Computed values

crystal	space group	functional	E above hull [meV per atom]	cohesive energy [eV atom⁻¹]	crystallographic density D$_x$ [g/cm3]	formation energy with SOC [eV atom⁻¹]
ZnGa$_2$Te$_3$S	P1	r2SCAN+rVV10	29	3.15	5.31	-0.524
NbVRu2Sb2	Pm	r2SCAN	16	5.21	8.67	-0.411